First-principles data

According to PBEsol, Tl<sub>4</sub>SiGeS<sub>10</sub> (space group P1) (using the In<sub>4</sub>SiGeS<sub>10</sub> cell parameters) has an electron effective mass of 0.21 electron masses.
According to PBEsol, Ga<sub>5</sub>N<sub>2</sub>P<sub>2</sub>As (space group Imm2) (+2% [010] uniaxial strain, lateral dimensions fixed) has an electron effective mass of 0.06 electron masses.